Calculated properties

1. bare θ-TaN(0001), ending in Ta, ordered monolayer of the carboxylic acid C11H5F17O2 (R-COOH → RCOO* + ½ H2, R = 1H,1H,2H,2H-perfluorodecyl), molecules packed at 3.36 per nm², 1 to a cell: optB88-vdW on rev-vdW-DF2 geometries (remark: this kind of calculation missed its lab check; such changes were mostly too negative; noisy by about 0.05 eV; a carboxylate has bent over, and binds through its carbon too) change in work function on coating -0.43 eV
2. Ir(EtCp)(cod) adsorbed on Ir(111) precovered with 5.6 CO per nm², 1.61 nm² cell, cod: 1,5-cyclooctadiene: RPBE//rev-vdW-DF2 (remark: the same calculation in rev-vdW-DF2 missed its lab check on clean surfaces) adsorption energy (negative if bound) 0.74 eV, change in adsorption energy from the clean surface (positive if weaker) 0.49 eV
3. a-InGaZnO$_4$ model prepared by cooling at 270 K/ps, O atom (neighbours Ga at 1.86 Å (which has 4 O), Zn at 2.06 Å (5 O), In at 2.22 Å (6 O)), quenched sample no. 7, free of defects, convolved with a 1 eV broadening function, energies calibrated on the observed peak of ZnO: r²SCAN with a full core hole (remark: not checked against measurements; a learned potential made the glass) peak cross-section of the O K-edge absorption (1st of 3 peaks) 1.23 Mb, peak cross-section of the O K-edge absorption (2nd of 3 peaks) 0.84 Mb, peak cross-section of the O K-edge absorption (3rd of 3 peaks) 0.36 Mb
4. the reaction ZrCpCl3(g) + Si2Cl6(g) + 7 H2(g) → ZrSi2(s) + 5/2 C2H4(g) + 9 HCl(g): rev-vdW-DF2 (remark: this method missed its lab check, putting depositions too far uphill) electronic reaction energy 7.80 eV, reaction free energy with each gas at 1 bar (200 °C) 5.96 eV, reaction free energy with each gas at 1 bar (300 °C) 5.52 eV, reaction free energy with each gas at 1 bar (400 °C) 5.09 eV
5. bare anatase TiO2(101), reaction Ti(acnac)* + Hacnac(g) → Ti(acnac)2* + H* (on O) (acnac = 4-iminopent-2-en-2-olate) at a top Ti atom (originally bonded to 5 O), 1.55 nm² cell: r²SCAN+rVV10 (remark: not checked against measurements; a state may be metastable; crowded by its periodic images; the last uptake includes an O atom's return to its site) reaction energy of the ligand's uptake -0.34 eV
6. wurtzite GaN [P6$_3$mc, no. 186], calcium atom occupying a gallium lattice site complexed with a germanium atom occupying a gallium lattice site, charge +1, spin 1/2, about C1 symmetry, nucleus: Ga with 4 N at 1.92 to 1.96 Å, 1.96 Å from the atom with the most spin, the lower in isotropic coupling's size of 2 such: HSE (remark: the isotropic part lacks core polarization) isotropic ⁶⁹Ga hyperfine coupling a -97.6 MHz, axial ⁶⁹Ga hyperfine coupling b (A∥ = a + 2b) 1.35 MHz
7. 4H-SiC(0001), with one OH on each top Si atom, ordered monolayer of the aminosilane C8H21NSi (O-H* + R-SiMe2(NMe2) → O-SiMe2R* + HNMe2, R = butyl), 3.05 molecules per nm², 1 per cell: r²SCAN+rVV10 on rev-vdW-DF2 geometries (remark: this kind of calculation missed its lab check; on the hexagonally stacked one of this polytype's two terraces; such changes were mostly too negative; the uncoated slab has two close forms, which differ in work function; the reference surface relaxed to a lower form) change in work function on coating (the step in the vacuum level, with no band bending) -0.23 eV
8. zincblende GaAs [F$\bar{4}$3m, no. 216], vanadium atom occupying a gallium lattice site, charge 0, spin 1, about Td symmetry, nucleus: V with 4 As at 2.47 Å, part of the defect and with the most spin: DD-PBE0 on HSE06 geometries (remark: not checked against measurements) quadrupole coupling eQVzz/h of ⁵¹V 0.00 MHz
9. bare TiN(100) surface, band of the Ti-N stretch of N bonded to Hf and five Ti (mixed with the motion of the slab's own bonds; one mode per cell) at the reacting site after the step HfCl4 → HfCl3* + Cl*, in-plane cell area of 1.2 nm²: rev-vdW-DF2 (remark: such values missed their lab check in r2SCAN+rVV10; the product may have lower forms) harmonic wavenumber 475 cm-1
10. (101)-oriented α-cristobalite SiO$_2$ with a single-silanol surface concentration of 4.9 × 10¹⁴ cm⁻², I atom (in H2IO3Si; bonded to Si; accepting an H bond from O) of the adsorbed product of the step O-SiH2I* + O3 → O-SiHI(OOOH)* (earlier: SiH2I2 binds at O-H and loses I as HI), adsorbate coverage of 0.61 per nm²: PBEsol ΔSCF on r²SCAN+rVV10 geometries (remark: its lab check passed, but had no case like this; the product may have lower forms) core-level I 3d5/2 binding energy (from the vacuum level of the adsorbate-free surface, calibrated to one measured line) 626.49 eV
11. single Hf adatom at a close-packed step of fcc Co(100): transition-state theory on RPBE (remark: the same calculation in r2SCAN+rVV10 missed its lab check on barriers; the adatom is metastable, as it's lower once it enters or rearranges the surface; the prefactor is assumed, and may be tenfold off) rate per path of descending the step by exchange (25 °C) 2600 s⁻¹, rate per path of descending the step by exchange (100 °C) 150000 s⁻¹, rate per path of descending the step by exchange (250 °C) 1.5e+07 s⁻¹, rate per path of descending the step by exchange (400 °C) 1.9e+08 s⁻¹
12. amorphous oxide with a metal composition of In:Ga:Zn = 2:1:2, O atom (bonded to 3 In and 1 Zn; to 2 In and 1 Zn without the defect; 2.51 Å from the defect) at interstitial H (charge -1; as H on metal; nearest metals In at 1.8 Å, In at 2.0 Å, Zn at 2.4 Å, Zn at 2.7 Å and In at 3.2 Å): LAK on r²SCAN geometries (remark: such values missed their lab check; a learned potential made the glass; usually not the lowest form at this charge) quadrupole coupling C_Q of ¹⁷O 1.63 MHz
13. Sr-on-Hf substitutional defect at a head-to-tail 90° domain wall parallel to (011) in polar o-phase (Pca21) HfO$_2$, (a,c,b) twin with b and c interchanged, q = -2, defect site (0, 0, 0) in the nonpolar reference cell, 1 defect per 74 Å² of DW, DW migration with each O staying inside its cation tetrahedron: r²SCAN+rVV10 (remark: not checked against measurements) barrier for the same area of wall without the defect 0.069 eV
14. alpha-AlF$_3$ (01$\bar{1}$2), 5-fold coordinated site, ligand transfer F* + SiCl3(CH3) → Cl* + SiFCl2(CH3), which hands Cl to a top Al atom (originally bonded to 5 F), surface area of 1.92 nm² per cell: r²SCAN+rVV10 (remark: the ligand ends on another atom) Cl-Al distance in the product between the atoms that were meant to bond 3.81 Å
15. cubic ordered ZnSe$_{0.25}$S$_{0.75}$ [P$\bar{4}$3m, no. 215], bismuth atom occupying a selenium lattice site, atomically ordered alloy: HSE (remark: not checked against measurements) zero phonon line (hole capture at charge -1) 1.53 eV, relaxation energy (hole capture at charge -1) 0.45 eV, mean phonon energy (hole capture at charge -1) 27 meV, lower bound on the Huang Rhys factor (hole capture at charge -1) 16.5, classical barrier to nonradiative capture (hole capture at charge -1) 0.64 eV, emission peak if radiative (hole capture at charge -1) 1.07 eV
16. bare ZnS(110) of the F4̄3m zinc-blende polymorph, etch step *Zn + *SH + HCl(g) → *Zn-Cl + H2S(g) (HCl turning SH into H2S; once the site has reacted with 1 HCl), surface area of 1.22 nm² per cell: r²SCAN+rVV10 length of the new Zn-Cl bond in the product 2.19 Å